First-principles data

* γ-calcium orthosilicate: an estimate of Eu²⁺'s light (r2SCAN+U ΔSCF and a learned potential's force constants) predicted Stokes shift ΔS for Eu²⁺ 0.52 eV, estimated Eu²⁺ emission bandwidth at 300 K 305 meV
* triclinic CaSi2O5 (space group P-1, #2): an estimate of Eu²⁺'s light (r2SCAN+U ΔSCF and a learned potential's force constants) predicted Stokes shift ΔS for Eu²⁺ 0.36 eV, estimated Eu²⁺ emission bandwidth at 300 K 253 meV